We ran DFT-r2SCAN on a nearest-neighbor C(O)–Y(Zr) pair in HfZrO4 in #7 (polar orthorhombic, layer-by-layer Hf/Zr ordering on (001), defect charge +1, O site (nearest neighbors: 2 Zr at 2.04–2.16 Å, 1 Hf at 2.13 Å)) (remark: such values missed their lab check) and found that its ΔE_B(O 1s) w.r.t. perfect bulk (initial-state approx., 1 atom, 3.0 Å from defect center) is 0.45 eV, its initial-state O 1s core-level binding energy shift relative to pristine bulk for an atom 3.2 Å from the defect center (3rd highest value among 3 inequivalent site types at that distance) is -0.23 eV, its initial-state O 1s core-level binding energy shift relative to the pristine crystal for an atom 3.2 Å from the defect center (2nd highest value among 3 inequivalent site types at that distance) is -0.14 eV, its initial-state O 1s core-level binding-energy shift relative to the perfect crystal (single atom 3.2 Å from the defect center, highest value among 3 inequivalent sites at that distance) is 0.59 eV, its ΔE_B(O 1s) w.r.t. perfect bulk (initial-state approx., 1 atom, 3.3 Å from defect center) is 0.38 eV and its ΔE_B(O 1s) w.r.t. perfect bulk (initial-state approx., 1 atom, 3.8 Å from defect center) is -0.08 eV.
When a nearest-neighbor Zr(La)–H(i) pair in A-type La2O3 (charge state -2) is calculated with DFT-r2SCAN (remark: such values missed their lab check), the initial-state O 1s core-level binding-energy shift relative to the perfect crystal, averaged over 2 atoms 4.2 Å from the defect center is -0.18 eV, the ΔE_B(O 1s) w.r.t. perfect bulk (initial-state approx., 1 atom, 4.3 Å from defect center) is 0.25 eV and the ΔE_B(O 1s) w.r.t. perfect bulk (initial-state approx., 1 atom, 5.1 Å from defect center) is -0.12 eV.
We ran DFT-r2SCAN on a nearest-neighbor La(Hf)–H(i) pair in baddeleyite-type HfO2 (charge state 0) (remark: such values missed their lab check) and found that its ΔE_B(O 1s) w.r.t. perfect bulk (initial-state approx., 1 atom, 1.3 Å from defect center) is 1.30 eV, its ΔE_B(O 1s) w.r.t. perfect bulk (initial-state approx., 1 atom, 2.0 Å from defect center) is -0.13 eV, its ΔE_B(O 1s) w.r.t. perfect bulk (initial-state approx., 1 atom, 2.2 Å from defect center) is -0.23 eV, its ΔE_B(O 1s) w.r.t. perfect bulk (initial-state approx., 1 atom, 2.3 Å from defect center) is -0.21 eV, its ΔE_B(O 1s) w.r.t. perfect bulk (initial-state approx., 1 atom, 2.6 Å from defect center) is 0.13 eV and its ΔE_B(O 1s) w.r.t. perfect bulk (initial-state approx., 1 atom, 2.9 Å from defect center) is -0.35 eV.
When a nearest-neighbor Ti(Zr)–O(i) pair in m-ZrO2 (charge state +2) is calculated with DFT-r2SCAN (remark: such values missed their lab check), the ΔE_B(O 1s) w.r.t. perfect bulk (initial-state approx., 1 atom, 1.1 Å from defect center) is 5.81 eV, the ΔE_B(O 1s) w.r.t. perfect bulk (initial-state approx., 1 atom, 1.4 Å from defect center) is 3.47 eV, the ΔE_B(O 1s) w.r.t. perfect bulk (initial-state approx., 1 atom, 1.5 Å from defect center) is 3.41 eV, the ΔE_B(O 1s) w.r.t. perfect bulk (initial-state approx., 1 atom, 2.1 Å from defect center) is 0.44 eV, the ΔE_B(O 1s) w.r.t. perfect bulk (initial-state approx., 1 atom, 2.3 Å from defect center) is 0.53 eV and the ΔE_B(O 1s) w.r.t. perfect bulk (initial-state approx., 1 atom, 2.4 Å from defect center) is 0.50 eV.